Calculated properties

GaN6Nb3 in P1 by DFT (r2SCAN) -> density ρ 5.73 g/cm^3, decomposition energy ΔEd (compound minus competing phases) 63 meV per atom, cohesive energy 6.01 eV atom⁻¹
Cu2P2O7 in Fdd2 by DFT (r2SCAN) -> density ρ 4.20 g/cm^3, decomposition energy ΔEd (compound minus competing phases) 13 meV per atom, cohesive energy 4.93 eV atom⁻¹; vs experimental value: Cu2P2O7 (C2/c): density 4.15 g/cm³